Computed values

- TaWSi<sub>4</sub> (Cmmm, #65), neutral Si-on-W antisite, 36 atoms per supercell: r2SCAN meta-GGA near-Fermi-level density of states (DOS, window half-width ≈ 0.4 eV) 0.214 states/eV per atom
- rhombohedral Sb (R-3m), under -1% of biaxial strain in the (0001) plane: DFT (PBEsol) (remark: doubtful) near-Fermi-level density of states (DOS, window half-width ≈ 0.4 eV) 0.219 states/eV per atom
- ZrTaNb<sub>2</sub>N<sub>4</sub> (P-6m2, #187), neutral Zr-on-Nb antisite, 32 atoms per supercell: r2SCAN meta-GGA near-Fermi-level density of states (DOS, window half-width ≈ 0.4 eV) 0.257 states/eV per atom
- SrAl2Si2 (P-3m1), neutral Al-on-Si antisite, 30-atom cell: PBE+D3(BJ) near-Fermi-level density of states (DOS, window half-width ≈ 0.4 eV) 0.209 states/eV per atom
- Nb<sub>2</sub>V<sub>2</sub>CN<sub>3</sub> (P1, #1): DFT (PBE) near-Fermi-level density of states (DOS, window half-width ≈ 0.4 eV) 0.505 states/eV per atom
- La<sub>5</sub>Sn<sub>3</sub> (P6<sub>3</sub>/mcm, #193), neutral vacancy on the Sn sublattice, 32 atoms per supercell: DFT-LDA near-Fermi-level density of states (DOS, window half-width ≈ 0.4 eV) 1.135 states/eV per atom
- A15 V<sub>3</sub>Al, Ga substituting for Al, 12.5% Ga doping: DFT (PBEsol) (remark: doubtful) near-Fermi-level density of states (DOS, window half-width ≈ 0.4 eV) 1.464 states/eV per atom, spin polarisation of the electronic states near the Fermi level -4.76 %, total spin moment m<sub>s</sub> of the cell 5.725 μB
- WMo<sub>3</sub>N<sub>4</sub> (P-6m2, #187), O substituting for N (next to 3 Mo and 3 W), substitution level 1/16: AM05 near-Fermi-level density of states (DOS, window half-width ≈ 0.4 eV) 0.425 states/eV per atom
- auricupride (AuCu<sub>3</sub>), Cd substituting for Au, substitution level 1/8: DFT (PBE) near-Fermi-level density of states (DOS, window half-width ≈ 0.4 eV) 0.310 states/eV per atom
- TiSnSe4, Sb substituting for Sn in a sheet, 25% Sb: RPBE near-Fermi-level density of states (DOS, window half-width ≈ 0.4 eV) 0.259 states/eV per atom
- molybdenum diphosphide (MoP<sub>2</sub>) (Cmc2<sub>1</sub>, #36), Si substituting for P (4-fold site), substitution level 1/24: DFT-LDA near-Fermi-level density of states (DOS, window half-width ≈ 0.4 eV) 0.210 states/eV per atom
- TaMoS<sub>3</sub>Te (P3m1, #156), In substituting for Ta, substitution level 1/4: r2SCAN+D3(BJ)-ATM near-Fermi-level density of states (DOS, window half-width ≈ 0.4 eV) 0.194 states/eV per atom
- YNb2V4Sn6 (C222): DFT (PBE) near-Fermi-level density of states (DOS, window half-width ≈ 0.4 eV) 0.634 states/eV per atom, ΔH<sub>mix</sub> relative to YNb<sub>6</sub>Sn<sub>6</sub> (P6/mmm) and YV<sub>6</sub>Sn<sub>6</sub> (P6/mmm) 13.80 meV/atom
- CoPtNi (P4/nmm, #129), Pd substituting for Pt, 25% Pd doping: DFT (PBEsol) (remark: doubtful) near-Fermi-level density of states (DOS, window half-width ≈ 0.4 eV) 1.212 states/eV per atom, total spin moment m<sub>s</sub> of the cell 11.04 μB, maximum local spin moment 1.860 μB
- KInSn (F-43m, #216): DFT (PBE) near-Fermi-level density of states (DOS, window half-width ≈ 0.4 eV) 0.171 states/eV per atom
- Y<sub>2</sub>Sc<sub>2</sub>Si<sub>3</sub> (P-6m2, #187), Sb substituting for Si (8-fold site), substitution level 1/12: DFT-LDA near-Fermi-level density of states (DOS, window half-width ≈ 0.4 eV) 0.625 states/eV per atom